diamond-cubic Ge, vanadium interstitial defect, at the measured lattice, charge +1, spin 2, about Td symmetry, nucleus: Ge with 4 Ge at 2.45 Å, 4.71 Å from the atom with the most spin, mean of 12 alike | DFT-HSE06 (remark: a mean over unlike nuclei or directions; the isotropic part lacks core polarization) | isotropic ⁷³Ge hyperfine coupling a -1.41 MHz | axial ⁷³Ge hyperfine coupling b (A∥ = a + 2b) -0.02 MHz
rutile GeO$_2$, N$_\text{O}$-N$_\text{O}$, charge 0, spin 1, about C2h symmetry, nucleus: Ge with 5 O at 1.88 to 1.89 Å and 1 N at 1.94 Å, 1.94 Å from the atom with the most spin, mean of 2 alike | DD-PBE0 on HSE06 geometries (remark: the isotropic part lacks core polarization) | isotropic ⁷³Ge hyperfine coupling a 7.44 MHz | axial ⁷³Ge hyperfine coupling b (A∥ = a + 2b) 0.22 MHz
zinc-blende Si$_{0.5}$Ge$_{0.5}$, Y$_\text{Si}$, an ordered alloy, charge 0, spin 1/2, about Cs symmetry, nucleus: Ge with 3 Si at 2.37 to 2.39 Å and 1 Y at 2.82 Å, part of the defect and with the most spin | r2SCAN on HSE06 geometries (remark: sensitive to the k-mesh; rough, as it's sensitive to the k-mesh; the isotropic part lacks core polarization) | isotropic ⁷³Ge hyperfine coupling a -98.0 MHz | axial ⁷³Ge hyperfine coupling b (A∥ = a + 2b) -17.0 MHz
2H-AlN, Ge$_\text{Al}$-Mg$_\text{Al}$, charge +1, spin 1/2, about Cs symmetry, nucleus: Ge with 4 N at 1.85 to 1.88 Å, part of the defect, 4.95 Å from the atom with the most spin | PBEsol on HSE06 geometries (remark: the isotropic part lacks core polarization) | isotropic ⁷³Ge hyperfine coupling a 0.43 MHz | axial ⁷³Ge hyperfine coupling b (A∥ = a + 2b) -0.11 MHz